Computed values

CdI2-type HfSe2, +1.5% biaxial strain in (0001), no Poisson relaxation | r2SCAN+D3(BJ) | E(ε) − E(0): 5.026 meV per atom | avg. in-plane stress (+ = tension): 2.162 GPa
B1 Ga1 P2 (R3m, #160), +1.5% biaxial strain in (10-10), no Poisson relaxation | PBEsol | E(ε) − E(0): 5.926 meV per atom | avg. in-plane stress (+ = tension): 4.159 GPa
Ac1 Cu1 O1 Te1 (P4/nmm, #129), +2% isotropic strain within the (001) plane | MACE-MPA-0 (machine-learned potential) | E(ε) − E(0): 6.536 meV per atom | avg. in-plane stress (+ = tension): 2.352 GPa
TaNi5 (F-43m), +1.2% uniaxial strain along [111] | EAM (force field) | E(ε) − E(0): 0.995 meV per atom | uniaxial stress σ (positive in tension): 2.249 GPa
Al1 Ga3 N4 (I-42m, #121), +1.2% isotropic strain within the (001) plane | r²SCAN | E(ε) − E(0): 2.603 meV per atom | avg. in-plane stress (+ = tension): 3.185 GPa
antiperovskite Sc3InN (Pm-3m), -2% uniaxial strain along [111] | PET-MAD-S 1.6 (machine-learned potential) | E(ε) − E(0): 4.099 meV per atom | uniaxial stress σ (positive in tension): -3.791 GPa
M-type LuTaO4 (C2/c, #15), -0.8% isotropic strain within the (001) plane | r2SCAN+SOC | E(ε) − E(0): 1.280 meV per atom | avg. in-plane stress (+ = tension): -2.200 GPa
Be4Si3CN8 (C2), -3.6% uniaxial strain along [001] | r2SCAN+D3(BJ) | E(ε) − E(0): 18.02 meV per atom | uniaxial stress σ (positive in tension): -20.56 GPa
Ag1 Cu1 S4 Tl2 (I-42m, #121), +3.6% isotropic strain within the (001) plane | LDA | E(ε) − E(0): 8.927 meV per atom | avg. in-plane stress (+ = tension): 1.700 GPa
As2 B3 Ga1 Sb2 (Cm, #8), -2% uniaxial strain parallel to [010] | PBEsol | E(ε) − E(0): 3.587 meV per atom | uniaxial stress σ (positive in tension): -2.931 GPa
Mo1 N1 (P63/mmc, #194), -0.5% uniaxial strain parallel to [0001] | MACE-MPA-0 (machine-learned potential) | E(ε) − E(0): 0.575 meV per atom | uniaxial stress σ (positive in tension): -3.721 GPa
As1 B5 P1 Sb3 (R3m, #160), +1.5% isotropic strain within the (10-10) plane | CHGNet 0.3.0 (machine-learned potential) | E(ε) − E(0): 3.401 meV per atom | avg. in-plane stress (+ = tension): 2.518 GPa
D022 VNi3 (I4/mmm), +2.25% shear strain between [100] and [001] | MEAM (force field) | E(ε) − E(0): 1.987 meV per atom | shearing stress (τ): 2.360 GPa
Ga1 In4 P3 Sb2 (R3m, #160), -0.8% isotropic strain within the (11-20) plane | SOGGA | E(ε) − E(0): 1.142 meV per atom | avg. in-plane stress (+ = tension): -0.836 GPa
Al3 In1 P1 Sb3 (R3m, #160), -3% [11-20] uniaxial strain, lateral dimensions fixed | LDA | E(ε) − E(0): 8.675 meV per atom | uniaxial stress σ (positive in tension): -3.424 GPa
Al1 B1 O4 Zn1 (I-4, #82), -1.6% isotropic strain within the (001) plane | PBEsol | E(ε) − E(0): 2.924 meV per atom | avg. in-plane stress (+ = tension): -2.879 GPa
K1 Li2 Rb1 Se2 (P4mm, #99), -3% isotropic strain within the (110) plane | PBEsol+D3(BJ) | E(ε) − E(0): 10.67 meV per atom | avg. in-plane stress (+ = tension): -2.602 GPa
YAP (YAlO3), -1.6% isotropic strain within the (001) plane | mBEEF | E(ε) − E(0): 6.706 meV per atom | avg. in-plane stress (+ = tension): -6.337 GPa
GaB2N2P (I-4m2), -1.2% biaxial strain in the (001) plane | PBEsol | E(ε) − E(0): 3.544 meV per atom | avg. in-plane stress (+ = tension): -5.011 GPa
C1 Mg1 N2 (P63/mmc, #194), -3.6% uniaxial strain parallel to [1-100] | r²SCAN | E(ε) − E(0): 6.869 meV per atom | uniaxial stress σ (positive in tension): -5.367 GPa
rhombohedral GeTe, +1% [1-100] uniaxial strain, lateral dimensions fixed | MACE-MPA-0 (machine-learned potential) | E(ε) − E(0): 0.644 meV per atom | uniaxial stress σ (positive in tension): 0.716 GPa
H1 K1 Rb2 Te1 (P4/mmm, #123), +1% uniaxial strain parallel to [100] | WC | E(ε) − E(0): 0.280 meV per atom | uniaxial stress σ (positive in tension): 0.320 GPa
Mg3 Te5 Zn2 (I-4m2, #119), +2.25% uniaxial strain parallel to [001] | LDA | E(ε) − E(0): 1.620 meV per atom | uniaxial stress σ (positive in tension): 0.777 GPa
Hf1 S1 (I41md, #109), -3% biaxial strain in (001), no Poisson relaxation | HSE06 | E(ε) − E(0): 41.95 meV per atom | avg. in-plane stress (+ = tension): -14.12 GPa